{"compound": "orthorhombic BaGaSbO", "space_group": "Pmn21", "method": "r2SCAN", "energy separation between the highest and second-highest valence bands at the VBM k-point [eV]": 0.53, "minimum interband spacing to the next-higher band over near-edge electron states [eV]": 0.00, "closest approach in energy of the top valence band to the next lower band around the VBM [eV]": 0.39, "splitting between the spin-up and spin-down conduction band minima [eV]": 0.00, "magnitude of the exchange splitting of the valence band edge [eV]": 0.00, "heavier-carrier mean m* [m0]": 0.30}
{"compound": "tetragonal TlCuMnSe2", "space_group": "I-4m2", "method": "r2SCAN", "energy separation between the highest and second-highest valence bands at the VBM k-point [eV]": 0.14, "minimum interband spacing to the next-higher band over near-edge electron states [eV]": 0.11, "closest approach in energy of the top valence band to the next lower band around the VBM [eV]": 0.09, "splitting between the spin-up and spin-down conduction band minima [eV]": 0.00, "magnitude of the exchange splitting of the valence band edge [eV]": 0.00}
{"compound": "orthorhombic In3P2SBr", "space_group": "Pmn21", "method": "r2SCAN+rVV10", "energy separation between the highest and second-highest valence bands at the VBM k-point [eV]": 0.19, "minimum interband spacing to the next-higher band over near-edge electron states [eV]": 0.75, "closest approach in energy of the top valence band to the next lower band around the VBM [eV]": 0.10, "mean conduction-band effective mass parallel to the layers [m0]": 0.16}
{"compound": "orthorhombic Ac2ZnO4", "space_group": "Cmce", "method": "r2SCAN", "energy separation between the highest and second-highest valence bands at the VBM k-point [eV]": 1.60, "minimum interband spacing to the next-higher band over near-edge electron states [eV]": 1.09, "closest approach in energy of the top valence band to the next lower band around the VBM [eV]": 1.51}
{"compound": "antifluorite dilithium oxide", "method": "r2SCAN", "energy separation between the highest and second-highest valence bands at the VBM k-point [eV]": 0.00, "closest approach in energy of the top valence band to the next lower band around the VBM [eV]": 0.00, "splitting between the spin-up and spin-down conduction band minima [eV]": 0.00, "magnitude of the exchange splitting of the valence band edge [eV]": 0.00}
{"compound": "monoclinic GaBO2Te", "space_group": "C2", "method": "r2SCAN", "energy separation between the highest and second-highest valence bands at the VBM k-point [eV]": 0.08, "minimum interband spacing to the next-higher band over near-edge electron states [eV]": 0.24, "closest approach in energy of the top valence band to the next lower band around the VBM [eV]": 0.01, "splitting between the spin-up and spin-down conduction band minima [eV]": 0.00, "magnitude of the exchange splitting of the valence band edge [eV]": 0.00}
{"compound": "rhombohedral thorium nitride iodide (ThNI)", "space_group": "R-3m", "method": "r2SCAN+rVV10", "energy separation between the highest and second-highest valence bands at the VBM k-point [eV]": 1.09, "minimum interband spacing to the next-higher band over near-edge electron states [eV]": 0.98, "closest approach in energy of the top valence band to the next lower band around the VBM [eV]": 0.86, "splitting between the spin-up and spin-down conduction band minima [eV]": 0.00, "magnitude of the exchange splitting of the valence band edge [eV]": 0.00}
{"compound": "LaIn2I5", "space_group": "P21/m", "method": "r2SCAN+rVV10", "energy separation between the highest and second-highest valence bands at the VBM k-point [eV]": 0.19, "minimum interband spacing to the next-higher band over near-edge electron states [eV]": 0.01, "closest approach in energy of the top valence band to the next lower band around the VBM [eV]": 0.00, "splitting between the spin-up and spin-down conduction band minima [eV]": 0.00, "magnitude of the exchange splitting of the valence band edge [eV]": 0.00, "mean in-plane effective mass of holes mh* [m0]": 0.34}
{"compound": "rock salt silver monochloride", "method": "r2SCAN", "energy separation between the highest and second-highest valence bands at the VBM k-point [eV]": 0.00, "closest approach in energy of the top valence band to the next lower band around the VBM [eV]": 0.00, "splitting between the spin-up and spin-down conduction band minima [eV]": 0.00, "magnitude of the exchange splitting of the valence band edge [eV]": 0.00}
{"compound": "tetragonal BiCdO2I", "space_group": "I4mm", "method": "r2SCAN", "energy separation between the highest and second-highest valence bands at the VBM k-point [eV]": 0.53, "minimum interband spacing to the next-higher band over near-edge electron states [eV]": 1.83, "closest approach in energy of the top valence band to the next lower band around the VBM [eV]": 0.24}
{"compound": "tetragonal KMgBi", "space_group": "P4/nmm", "method": "r2SCAN+rVV10", "energy separation between the highest and second-highest valence bands at the VBM k-point [eV]": 0.00, "minimum interband spacing to the next-higher band over near-edge electron states [eV]": 0.55, "closest approach in energy of the top valence band to the next lower band around the VBM [eV]": 0.00, "heavier-carrier mean m* [m0]": 0.53, "contrast between electron and hole directions": 8.4}
{"compound": "tetragonal calcium yttrium aluminate (CaYAlO4)", "space_group": "I4mm", "method": "r2SCAN", "energy separation between the highest and second-highest valence bands at the VBM k-point [eV]": 0.53, "minimum interband spacing to the next-higher band over near-edge electron states [eV]": 1.47, "closest approach in energy of the top valence band to the next lower band around the VBM [eV]": 0.10, "splitting between the spin-up and spin-down conduction band minima [eV]": 0.00, "magnitude of the exchange splitting of the valence band edge [eV]": 0.00}
{"compound": "tetragonal ordered Mg0.5Zn0.5O", "space_group": "I41/amd", "method": "PBE", "energy separation between the highest and second-highest valence bands at the VBM k-point [eV]": 0.02}
{"compound": "Mg4O3(CN2)", "space_group": "R-3m", "method": "r2SCAN", "energy separation between the highest and second-highest valence bands at the VBM k-point [eV]": 0.00, "minimum interband spacing to the next-higher band over near-edge electron states [eV]": 1.48, "closest approach in energy of the top valence band to the next lower band around the VBM [eV]": 0.00}
{"compound": "tetragonal Cs2AgAuBr6", "space_group": "I4/mmm", "method": "r2SCAN+rVV10", "energy separation between the highest and second-highest valence bands at the VBM k-point [eV]": 0.93, "minimum interband spacing to the next-higher band over near-edge electron states [eV]": 2.81, "closest approach in energy of the top valence band to the next lower band around the VBM [eV]": 0.76, "larger of the electron and hole density-of-states effective masses [m0]": 2.13}
{"compound": "rhombohedral AlGeSe", "space_group": "R-3m", "method": "r2SCAN+rVV10", "energy separation between the highest and second-highest valence bands at the VBM k-point [eV]": 0.00, "minimum interband spacing to the next-higher band over near-edge electron states [eV]": 0.21, "closest approach in energy of the top valence band to the next lower band around the VBM [eV]": 0.00, "mean in-plane effective mass of holes mh* [m0]": 0.27}